First-principles data

Crystal; Space group; Theory; Remark; ΔE_mix vs. R-3m Zn4Al and R-3m Zn4Ga [meV per atom]
Zn8AlGa; C2/m; r2SCAN meta-GGA; doubtful: the cell and its end members may not have kept one structure; 1.271